Relaxed structures from a DFT study of V on Si's site at the Si core of the Frank partial of vacancy type in SiC (P63mc)

They can include metastable forms and reference structures, such as a clean host or a free molecule. Learned potentials proposed many of the starting structures, and made any amorphous part.

The defect in the perfect supercell (C384Si383V, charge -1, net moment 2 μB), relaxed in r2SCAN:
768
Lattice="15.992 -20.1532 0 15.992 20.1532 0 0 0 12.3107" pbc="T T T"
Si 15.996 -20.141 0.007
Si 17.768 -17.632 0.002
C 17.769 -15.734 -0.001
Si 15.991 -15.115 -0.001
C 10.661 -13.227 0
C 15.992 -13.224 0
C 21.324 -13.225 -0.001
Si 14.215 -12.596 0
Si 19.546 -12.596 0
C 8.885 -10.702 0
C 14.215 -10.7 0
C 19.546 -10.7 0
Si 10.661 -10.078 0
Si 15.992 -10.078 0
Si 21.323 -10.078 0
C 10.662 -8.19 0
C 15.992 -8.188 0
C 21.322 -8.189 0
Si 7.108 -7.559 -0.001
Si 12.438 -7.558 0
Si 17.769 -7.558 0
Si 23.1 -7.558 0
C 12.441 -5.664 0
C 17.769 -5.663 0
C 23.098 -5.664 0
Si 5.335 -5.04 0.001
Si 10.663 -5.04 0
Si 15.993 -5.04 0
Si 21.323 -5.04 0
Si 26.655 -5.039 0
C 10.666 -3.151 0
C 15.993 -3.151 0
C 21.321 -3.151 0
C 26.648 -3.151 0
Si 3.57 -2.527 0.007
Si 8.887 -2.521 -0.001
Si 14.216 -2.52 0
Si 19.546 -2.52 0
Si 24.876 -2.521 0
C 3.559 -0.624 0.001
C 8.887 -0.625 0
C 14.216 -0.626 0
C 19.545 -0.626 0
C 24.874 -0.625 0
Si 5.328 -0.003 0.001
Si 10.661 -0.002 0
Si 15.992 -0.002 0
Si 21.323 -0.002 0
Si 26.655 -0.003 0
C 5.334 1.89 0
C 10.663 1.887 0
C 15.992 1.886 0
C 21.322 1.887 0
C 26.653 1.888 0
Si 7.107 2.518 0
Si 12.438 2.518 0
Si 17.769 2.518 0
Si 23.1 2.518 0
Si 28.433 2.517 0
C 7.109 4.414 0
C 12.439 4.412 0
C 17.769 4.412 0
C 23.099 4.412 0
C 28.43 4.414 0
Si 5.332 5.039 0
Si 10.661 5.036 0
Si 15.992 5.037 0
Si 21.323 5.037 0
Si 26.654 5.036 0
C 10.661 6.924 0
C 15.992 6.924 0
C 21.323 6.924 0
Si 8.884 7.556 0
Si 14.215 7.556 0
Si 19.546 7.557 0
Si 24.877 7.556 0
C 14.215 9.449 0
C 19.546 9.449 0
C 8.884 9.451 0
Si 10.662 10.075 0
Si 15.992 10.076 0
Si 21.323 10.074 -0.001
C 10.66 11.963 0
C 15.991 11.961 -0.001
Si 12.439 12.596 0
Si 17.769 12.599 0
C 12.437 14.489 0
C 17.769 14.487 0.001
Si 15.106 -17.632 1.539
C 15.102 -15.734 1.539
Si 13.327 -15.116 1.539
Si 18.658 -15.116 1.539
C 13.326 -13.225 1.539
C 18.658 -13.224 1.539
Si 11.55 -12.596 1.539
Si 16.881 -12.596 1.539
C 11.55 -10.701 1.539
C 16.881 -10.7 1.539
C 22.211 -10.701 1.539
Si 7.996 -10.078 1.539
Si 13.327 -10.078 1.539
Si 18.657 -10.078 1.539
C 7.998 -8.191 1.539
C 13.327 -8.189 1.539
C 18.657 -8.189 1.539
C 23.987 -8.189 1.539
Si 9.773 -7.558 1.539
Si 15.104 -7.558 1.539
Si 20.434 -7.558 1.539
Si 25.766 -7.558 1.539
C 9.777 -5.664 1.539
C 15.105 -5.663 1.539
C 20.434 -5.663 1.539
C 25.763 -5.664 1.539
Si 7.998 -5.04 1.539
Si 13.328 -5.04 1.539
Si 18.658 -5.04 1.539
Si 23.989 -5.04 1.539
C 2.787 -3.192 1.539
C 8.004 -3.152 1.539
C 13.329 -3.151 1.539
C 18.657 -3.151 1.539
C 23.985 -3.151 1.539
C 29.315 -3.15 1.539
Si 6.224 -2.523 1.539
Si 11.551 -2.521 1.539
Si 16.881 -2.52 1.539
Si 22.211 -2.52 1.539
Si 27.544 -2.521 1.539
C 6.223 -0.626 1.539
C 11.552 -0.626 1.539
C 16.881 -0.626 1.539
C 22.21 -0.625 1.539
C 27.54 -0.625 1.539
C 0.889 -0.487 1.539
Si 2.657 0.012 1.539
Si 7.995 -0.003 1.539
Si 13.327 -0.002 1.539
Si 18.657 -0.002 1.539
Si 23.988 -0.002 1.539
Si 29.324 -0.007 1.539
C 2.68 1.91 1.539
C 7.998 1.887 1.539
C 13.328 1.887 1.539
C 18.657 1.887 1.539
C 23.988 1.887 1.539
C 29.319 1.888 1.539
Si 4.446 2.526 1.539
Si 9.773 2.517 1.539
Si 15.104 2.518 1.539
Si 20.435 2.518 1.539
Si 25.767 2.517 1.539
C 4.448 4.422 1.539
C 9.774 4.412 1.539
C 15.104 4.412 1.539
C 20.434 4.412 1.539
C 25.765 4.413 1.539
Si 7.996 5.036 1.539
Si 13.327 5.036 1.539
Si 18.658 5.037 1.539
Si 23.989 5.036 1.539
C 7.996 6.926 1.539
C 13.327 6.924 1.539
C 18.658 6.924 1.539
C 23.988 6.925 1.539
Si 6.219 7.557 1.539
Si 11.55 7.556 1.539
Si 16.881 7.557 1.539
Si 22.212 7.556 1.539
C 11.549 9.45 1.539
C 16.881 9.449 1.539
C 22.212 9.449 1.539
Si 7.996 10.075 1.539
Si 13.327 10.076 1.539
Si 18.657 10.077 1.539
C 13.326 11.961 1.539
C 18.66 11.961 1.539
Si 15.104 12.598 1.539
Si 20.44 12.589 1.539
C 15.102 14.486 1.539
C 20.452 14.47 1.539
Si 13.331 15.118 1.539
Si 18.674 15.116 1.539
V 16.882 17.644 1.539
Si 15.996 -20.141 3.07
C 15.984 -18.243 3.09
Si 17.768 -17.632 3.076
C 17.769 -15.734 3.078
Si 15.991 -15.115 3.079
C 10.661 -13.227 3.078
C 15.992 -13.224 3.078
C 21.324 -13.225 3.079
Si 14.215 -12.596 3.078
Si 19.546 -12.596 3.078
C 8.885 -10.702 3.078
C 14.215 -10.7 3.078
C 19.546 -10.7 3.078
Si 10.661 -10.078 3.078
Si 15.992 -10.078 3.078
Si 21.323 -10.078 3.078
C 10.662 -8.19 3.078
C 15.992 -8.188 3.078
C 21.322 -8.189 3.078
Si 7.108 -7.559 3.078
Si 12.438 -7.558 3.078
Si 17.769 -7.558 3.078
Si 23.1 -7.558 3.078
C 7.114 -5.666 3.079
C 12.441 -5.664 3.078
C 17.769 -5.663 3.078
C 23.098 -5.664 3.078
Si 5.335 -5.039 3.077
Si 10.663 -5.04 3.078
Si 15.993 -5.04 3.078
Si 21.323 -5.04 3.078
Si 26.655 -5.039 3.078
C 5.357 -3.152 3.09
C 10.666 -3.151 3.078
C 15.993 -3.151 3.078
C 21.321 -3.151 3.078
C 26.648 -3.151 3.078
Si 3.57 -2.527 3.071
Si 8.887 -2.521 3.079
Si 14.216 -2.52 3.078
Si 19.546 -2.52 3.078
Si 24.876 -2.521 3.078
C 3.559 -0.624 3.077
C 8.887 -0.625 3.078
C 14.216 -0.626 3.078
C 19.545 -0.626 3.078
C 24.874 -0.625 3.078
C 30.205 -0.624 3.081
Si 5.328 -0.003 3.077
Si 10.661 -0.002 3.078
Si 15.992 -0.002 3.078
Si 21.323 -0.002 3.078
Si 26.655 -0.003 3.077
C 5.334 1.89 3.078
C 10.663 1.887 3.078
C 15.992 1.886 3.078
C 21.322 1.887 3.078
C 26.653 1.888 3.078
Si 7.107 2.518 3.078
Si 12.438 2.518 3.078
Si 17.769 2.518 3.078
Si 23.1 2.518 3.078
Si 28.433 2.517 3.078
C 7.109 4.414 3.078
C 12.439 4.412 3.078
C 17.769 4.412 3.078
C 23.099 4.412 3.078
C 28.43 4.414 3.078
Si 5.332 5.039 3.078
Si 10.661 5.036 3.078
Si 15.992 5.037 3.078
Si 21.323 5.037 3.078
Si 26.654 5.036 3.078
C 10.661 6.924 3.078
C 15.992 6.924 3.078
C 21.323 6.924 3.078
Si 8.884 7.556 3.078
Si 14.215 7.556 3.078
Si 19.546 7.557 3.078
Si 24.877 7.556 3.078
C 14.215 9.449 3.078
C 19.546 9.449 3.078
C 8.884 9.451 3.078
Si 10.662 10.075 3.078
Si 15.992 10.076 3.078
Si 21.323 10.074 3.079
C 10.66 11.963 3.078
C 15.991 11.96 3.079
C 21.326 11.958 3.08
Si 12.439 12.596 3.078
Si 17.769 12.599 3.078
C 12.437 14.489 3.078
C 17.769 14.487 3.077
Si 15.983 15.116 3.091
Si 14.212 17.626 3.093
C 15.931 16.961 3.177
Si 15.102 -17.627 4.62
C 15.1 -15.731 4.621
Si 13.326 -15.114 4.618
Si 18.657 -15.116 4.616
C 13.325 -13.225 4.617
C 18.658 -13.225 4.617
Si 11.55 -12.596 4.617
Si 16.881 -12.596 4.617
C 11.55 -10.701 4.617
C 16.881 -10.7 4.617
C 22.211 -10.701 4.617
Si 7.996 -10.078 4.617
Si 13.327 -10.078 4.617
Si 18.658 -10.078 4.617
C 7.998 -8.191 4.617
C 13.327 -8.189 4.617
C 18.657 -8.189 4.617
C 23.987 -8.19 4.617
Si 9.774 -7.558 4.617
Si 15.104 -7.558 4.617
Si 20.434 -7.558 4.617
Si 25.765 -7.558 4.616
C 9.777 -5.664 4.617
C 15.105 -5.663 4.617
C 20.433 -5.663 4.616
C 25.762 -5.664 4.616
Si 7.999 -5.039 4.617
Si 13.328 -5.04 4.617
Si 18.658 -5.04 4.616
Si 23.988 -5.04 4.616
C 8.007 -3.151 4.621
C 13.329 -3.151 4.617
C 18.657 -3.151 4.616
C 23.984 -3.151 4.616
C 29.294 -3.152 4.629
C 2.667 -3.149 4.616
Si 6.229 -2.521 4.62
Si 11.552 -2.52 4.617
Si 16.881 -2.52 4.616
Si 22.21 -2.52 4.616
Si 27.533 -2.521 4.622
C 0.886 -0.624 4.618
C 6.223 -0.624 4.618
C 11.552 -0.625 4.617
C 16.881 -0.626 4.616
C 22.209 -0.625 4.617
C 27.538 -0.625 4.618
Si 2.663 -0.007 4.612
Si 7.996 -0.002 4.617
Si 13.327 -0.002 4.617
Si 18.657 -0.002 4.616
Si 23.988 -0.002 4.616
Si 29.321 -0.003 4.615
C 2.665 1.888 4.616
C 7.998 1.888 4.617
C 13.328 1.887 4.617
C 18.657 1.887 4.616
C 23.987 1.887 4.617
C 29.316 1.89 4.619
Si 4.441 2.516 4.615
Si 9.773 2.518 4.617
Si 15.104 2.518 4.617
Si 20.435 2.518 4.616
Si 25.766 2.517 4.616
C 4.443 4.414 4.616
C 9.774 4.413 4.617
C 15.104 4.412 4.617
C 20.434 4.412 4.617
C 25.764 4.413 4.617
Si 7.996 5.036 4.617
Si 13.327 5.036 4.617
Si 18.658 5.037 4.617
Si 23.989 5.036 4.617
C 7.996 6.926 4.617
C 13.327 6.924 4.617
C 18.658 6.924 4.617
C 23.988 6.925 4.617
Si 6.219 7.557 4.617
Si 11.549 7.555 4.617
Si 16.881 7.556 4.616
Si 22.212 7.556 4.617
C 11.548 9.448 4.617
C 16.881 9.449 4.616
C 22.212 9.449 4.618
Si 7.996 10.075 4.617
Si 13.326 10.073 4.617
Si 18.657 10.076 4.616
C 13.323 11.957 4.617
C 18.658 11.962 4.617
Si 15.101 12.589 4.621
Si 20.434 12.596 4.616
C 15.094 14.469 4.628
C 20.436 14.489 4.616
Si 13.325 15.113 4.62
Si 18.654 15.119 4.612
Si 16.867 17.626 4.622
C 15.99 -18.263 6.156
Si 17.768 -17.637 6.154
C 17.768 -15.738 6.155
Si 15.991 -15.114 6.156
C 10.661 -13.227 6.155
C 15.993 -13.224 6.156
C 21.323 -13.227 6.155
Si 14.215 -12.596 6.155
Si 19.546 -12.596 6.155
C 8.885 -10.702 6.156
C 14.215 -10.7 6.155
C 19.546 -10.701 6.155
Si 10.661 -10.078 6.156
Si 15.992 -10.077 6.155
Si 21.323 -10.078 6.155
C 10.663 -8.189 6.156
C 15.992 -8.188 6.155
C 21.322 -8.189 6.155
Si 7.107 -7.557 6.155
Si 12.439 -7.558 6.156
Si 17.769 -7.558 6.155
Si 23.099 -7.558 6.155
C 7.11 -5.664 6.155
C 12.441 -5.664 6.156
C 17.769 -5.663 6.155
C 23.097 -5.664 6.155
Si 5.33 -5.038 6.154
Si 10.663 -5.04 6.156
Si 15.993 -5.04 6.155
Si 21.322 -5.04 6.155
Si 26.651 -5.04 6.156
C 5.335 -3.15 6.156
C 10.667 -3.151 6.157
C 15.993 -3.151 6.155
C 21.32 -3.151 6.155
C 26.641 -3.152 6.159
Si 3.552 -2.521 6.152
Si 8.889 -2.52 6.157
Si 14.217 -2.52 6.155
Si 19.545 -2.52 6.155
Si 24.871 -2.521 6.157
C 3.555 -0.625 6.155
C 8.888 -0.625 6.156
C 14.216 -0.625 6.155
C 19.545 -0.626 6.155
C 24.873 -0.625 6.156
C 30.205 -0.626 6.156
Si 0.001 -0.003 6.152
Si 5.329 -0.003 6.155
Si 10.662 -0.002 6.156
Si 15.992 -0.002 6.155
Si 21.322 -0.002 6.155
Si 26.653 -0.002 6.155
C 5.331 1.888 6.155
C 10.663 1.887 6.156
C 15.993 1.887 6.155
C 21.322 1.887 6.155
C 26.651 1.888 6.156
Si 7.106 2.517 6.155
Si 12.438 2.518 6.155
Si 17.769 2.518 6.155
Si 23.1 2.518 6.155
Si 28.43 2.517 6.155
C 7.108 4.413 6.155
C 12.439 4.412 6.155
C 17.769 4.412 6.155
C 23.099 4.413 6.155
C 28.428 4.414 6.156
Si 5.33 5.036 6.155
Si 10.661 5.036 6.155
Si 15.992 5.036 6.155
Si 21.323 5.036 6.155
Si 26.653 5.036 6.156
C 10.661 6.924 6.156
C 15.992 6.923 6.155
C 21.323 6.924 6.156
Si 8.884 7.556 6.155
Si 14.215 7.556 6.155
Si 19.546 7.557 6.155
Si 24.877 7.556 6.155
C 14.215 9.448 6.155
C 19.546 9.45 6.155
C 8.884 9.45 6.156
Si 10.661 10.074 6.155
Si 15.993 10.073 6.156
Si 21.323 10.076 6.155
C 10.659 11.962 6.156
C 15.993 11.957 6.157
C 21.324 11.963 6.155
Si 12.437 12.594 6.156
Si 17.768 12.597 6.155
C 12.432 14.486 6.157
C 17.768 14.489 6.155
Si 15.988 15.114 6.156
C 15.99 17.001 6.172
Si 14.212 17.63 6.157
Si 15.104 -17.636 7.694
C 15.102 -15.738 7.694
Si 13.326 -15.117 7.694
Si 18.656 -15.118 7.694
C 13.327 -13.226 7.694
C 18.658 -13.226 7.694
Si 11.55 -12.597 7.694
Si 16.881 -12.595 7.694
C 11.55 -10.701 7.694
C 16.881 -10.7 7.694
C 22.211 -10.702 7.694
Si 7.996 -10.078 7.694
Si 13.327 -10.078 7.694
Si 18.658 -10.078 7.694
C 7.997 -8.19 7.694
C 13.328 -8.189 7.694
C 18.657 -8.188 7.694
C 23.986 -8.19 7.694
Si 9.773 -7.558 7.694
Si 15.104 -7.558 7.694
Si 20.434 -7.558 7.694
Si 25.764 -7.559 7.694
C 9.775 -5.663 7.694
C 15.105 -5.663 7.694
C 20.434 -5.663 7.694
C 25.76 -5.665 7.694
Si 7.996 -5.039 7.694
Si 13.328 -5.04 7.694
Si 18.658 -5.04 7.694
Si 23.986 -5.04 7.694
C 8 -3.151 7.694
C 13.331 -3.151 7.694
C 18.657 -3.151 7.694
C 23.98 -3.151 7.694
C 29.311 -3.153 7.694
C 2.667 -3.15 7.694
Si 6.219 -2.52 7.694
Si 11.554 -2.52 7.694
Si 16.881 -2.52 7.694
Si 22.208 -2.52 7.694
Si 27.538 -2.522 7.694
C 0.888 -0.624 7.694
C 6.221 -0.625 7.694
C 11.553 -0.625 7.694
C 16.881 -0.626 7.694
C 22.209 -0.625 7.694
C 27.539 -0.626 7.694
Si 2.664 -0.004 7.694
Si 7.996 -0.002 7.694
Si 13.328 -0.002 7.694
Si 18.657 -0.002 7.694
Si 23.987 -0.002 7.694
Si 29.32 -0.004 7.694
C 2.665 1.888 7.694
C 7.997 1.887 7.694
C 13.328 1.887 7.694
C 18.657 1.887 7.694
C 23.986 1.887 7.694
C 29.317 1.888 7.694
Si 4.441 2.516 7.694
Si 9.773 2.517 7.694
Si 15.104 2.518 7.694
Si 20.435 2.518 7.694
Si 25.765 2.518 7.694
C 4.442 4.414 7.694
C 9.773 4.412 7.694
C 15.104 4.412 7.694
C 20.434 4.412 7.694
C 25.764 4.414 7.694
Si 7.995 5.036 7.694
Si 13.327 5.036 7.694
Si 18.658 5.036 7.694
Si 23.988 5.037 7.694
C 7.996 6.925 7.694
C 13.327 6.924 7.694
C 18.658 6.923 7.694
C 23.988 6.925 7.694
Si 6.219 7.556 7.694
Si 11.55 7.556 7.694
Si 16.881 7.555 7.694
Si 22.211 7.557 7.694
C 11.549 9.449 7.694
C 16.882 9.447 7.694
C 22.212 9.451 7.694
Si 7.996 10.075 7.694
Si 13.327 10.074 7.694
Si 18.657 10.076 7.694
C 13.325 11.96 7.694
C 18.658 11.963 7.694
Si 15.104 12.593 7.694
Si 20.434 12.597 7.694
C 15.1 14.485 7.694
C 20.435 14.49 7.694
Si 13.324 15.112 7.694
Si 18.654 15.116 7.694
Si 16.877 17.632 7.694
C 15.99 -18.263 9.232
Si 17.768 -17.637 9.234
C 17.768 -15.738 9.233
Si 15.991 -15.114 9.232
C 10.661 -13.227 9.233
C 15.993 -13.224 9.232
C 21.323 -13.227 9.233
Si 14.215 -12.596 9.233
Si 19.546 -12.596 9.233
C 8.885 -10.702 9.233
C 14.215 -10.7 9.233
C 19.546 -10.701 9.233
Si 10.661 -10.078 9.233
Si 15.992 -10.077 9.233
Si 21.323 -10.078 9.233
C 10.663 -8.189 9.233
C 15.992 -8.188 9.233
C 21.322 -8.189 9.233
Si 7.107 -7.557 9.233
Si 12.439 -7.558 9.233
Si 17.769 -7.558 9.233
Si 23.099 -7.558 9.233
C 7.11 -5.664 9.233
C 12.441 -5.664 9.233
C 17.769 -5.663 9.233
C 23.097 -5.664 9.233
Si 5.329 -5.038 9.234
Si 10.663 -5.04 9.232
Si 15.993 -5.04 9.233
Si 21.322 -5.04 9.233
Si 26.651 -5.04 9.232
C 5.335 -3.15 9.232
C 10.667 -3.151 9.232
C 15.993 -3.151 9.233
C 21.32 -3.151 9.233
C 26.641 -3.152 9.229
Si 3.552 -2.521 9.236
Si 8.889 -2.52 9.231
Si 14.217 -2.52 9.233
Si 19.545 -2.52 9.233
Si 24.871 -2.521 9.231
C 3.555 -0.625 9.233
C 8.888 -0.625 9.232
C 14.216 -0.625 9.233
C 19.545 -0.626 9.233
C 24.873 -0.625 9.232
C 30.205 -0.626 9.232
Si 0.001 -0.003 9.236
Si 5.329 -0.003 9.234
Si 10.662 -0.002 9.233
Si 15.992 -0.002 9.233
Si 21.322 -0.002 9.233
Si 26.653 -0.002 9.233
C 5.331 1.888 9.233
C 10.663 1.887 9.233
C 15.993 1.887 9.233
C 21.322 1.887 9.233
C 26.651 1.888 9.232
Si 7.106 2.517 9.233
Si 12.438 2.518 9.233
Si 17.769 2.518 9.233
Si 23.1 2.518 9.233
Si 28.43 2.517 9.233
C 7.108 4.413 9.233
C 12.439 4.412 9.233
C 17.769 4.412 9.233
C 23.099 4.413 9.233
C 28.428 4.414 9.232
Si 5.33 5.036 9.233
Si 10.661 5.036 9.233
Si 15.992 5.036 9.233
Si 21.323 5.036 9.233
Si 26.653 5.036 9.233
C 10.661 6.924 9.233
C 15.992 6.923 9.233
C 21.323 6.924 9.233
Si 8.884 7.556 9.233
Si 14.215 7.556 9.233
Si 19.546 7.557 9.233
Si 24.877 7.556 9.233
C 14.215 9.448 9.233
C 19.546 9.45 9.233
C 8.884 9.45 9.233
Si 10.661 10.074 9.233
Si 15.993 10.073 9.232
Si 21.323 10.076 9.233
C 10.659 11.962 9.233
C 15.993 11.957 9.231
C 21.324 11.963 9.233
Si 12.437 12.594 9.233
Si 17.768 12.597 9.234
C 12.432 14.486 9.231
C 17.768 14.489 9.233
Si 15.988 15.114 9.232
C 15.99 17.001 9.216
Si 14.212 17.63 9.232
Si 15.102 -17.627 10.769
C 15.1 -15.731 10.768
Si 13.326 -15.114 10.771
Si 18.657 -15.116 10.772
C 13.325 -13.225 10.772
C 18.658 -13.225 10.771
Si 11.55 -12.596 10.772
Si 16.881 -12.596 10.772
C 11.55 -10.701 10.772
C 16.881 -10.7 10.772
C 22.211 -10.701 10.771
Si 7.996 -10.078 10.771
Si 13.327 -10.078 10.772
Si 18.658 -10.078 10.772
C 7.998 -8.191 10.771
C 13.327 -8.189 10.772
C 18.657 -8.189 10.772
C 23.987 -8.19 10.772
Si 9.774 -7.558 10.771
Si 15.104 -7.558 10.772
Si 20.434 -7.558 10.772
Si 25.765 -7.558 10.772
C 9.777 -5.664 10.771
C 15.105 -5.663 10.772
C 20.433 -5.663 10.772
C 25.762 -5.664 10.772
Si 7.999 -5.039 10.771
Si 13.328 -5.04 10.772
Si 18.658 -5.04 10.772
Si 23.988 -5.04 10.772
C 8.007 -3.151 10.767
C 13.329 -3.151 10.772
C 18.657 -3.151 10.772
C 23.984 -3.151 10.772
C 29.294 -3.152 10.759
C 2.667 -3.149 10.772
Si 6.229 -2.521 10.768
Si 11.552 -2.52 10.771
Si 16.881 -2.52 10.772
Si 22.21 -2.52 10.772
Si 27.533 -2.521 10.766
C 0.886 -0.624 10.771
C 6.223 -0.624 10.771
C 11.552 -0.625 10.772
C 16.881 -0.626 10.772
C 22.209 -0.625 10.772
C 27.538 -0.625 10.77
Si 2.663 -0.007 10.777
Si 7.996 -0.002 10.771
Si 13.327 -0.002 10.772
Si 18.657 -0.002 10.772
Si 23.988 -0.002 10.772
Si 29.321 -0.003 10.774
C 2.665 1.888 10.773
C 7.998 1.888 10.771
C 13.328 1.887 10.772
C 18.657 1.887 10.772
C 23.987 1.887 10.772
C 29.316 1.89 10.77
Si 4.441 2.516 10.773
Si 9.773 2.518 10.772
Si 15.104 2.518 10.772
Si 20.435 2.518 10.772
Si 25.766 2.517 10.772
C 4.443 4.414 10.772
C 9.774 4.413 10.772
C 15.104 4.412 10.772
C 20.434 4.412 10.772
C 25.764 4.413 10.772
Si 7.996 5.036 10.772
Si 13.327 5.036 10.772
Si 18.658 5.037 10.772
Si 23.989 5.036 10.772
C 7.996 6.926 10.772
C 13.327 6.924 10.772
C 18.658 6.924 10.772
C 23.988 6.925 10.772
Si 6.219 7.557 10.771
Si 11.549 7.555 10.772
Si 16.881 7.556 10.772
Si 22.212 7.556 10.771
C 11.548 9.448 10.772
C 16.881 9.449 10.772
C 22.212 9.449 10.771
Si 7.996 10.075 10.772
Si 13.326 10.073 10.772
Si 18.657 10.076 10.772
C 13.323 11.957 10.771
C 18.658 11.962 10.772
Si 15.101 12.589 10.768
Si 20.434 12.596 10.773
C 15.094 14.469 10.76
C 20.436 14.489 10.773
Si 13.325 15.113 10.768
Si 18.654 15.119 10.776
Si 16.867 17.626 10.766
C 15.931 16.962 12.211
C 15.984 -18.243 12.298
C 7.114 -5.666 12.309
C 5.357 -3.152 12.299
C 30.205 -0.624 12.307
C 21.326 11.958 12.308
Si 15.983 15.116 12.298
Si 14.212 17.626 12.295
